With HSE06, we obtain for PtVGe [P2$_1$/m, no. 11] a bulk modulus of 209 GPa.